When InGaO3 (β-Ga2O3 type, C2/m) is measured, the band gap is 3.3 eV (approximate). r2SCAN+D4 gives InGaO3 (R-3) a calculated width of the largest electronic gap close to EF of 2.088 eV and a calculated energy gap between occupied and unoccupied states of 2.088 eV.